First-principles data

Formula & System & Functional & Remark & Spin moment change Δm$_{s}$ of the FM slab on coating [μB per molecule] \\
\hline
clean nickel (111) surface & ordered monolayer of the alkyne C8H6 (R-C≡CH → RCC* + ½ H2, R = phenyl), areal density 4.81 nm⁻², 2-molecule supercell & optB88-vdW on rev-vdW-DF2 geometries & not checked against measurements; uncertain by about 0.2 μB & -1.3 \\